First-principles data

Mo2Zr2C3N [R-3m] by PBE => density of states within about 0.2 eV of the Fermi level 0.374 states/eV per atom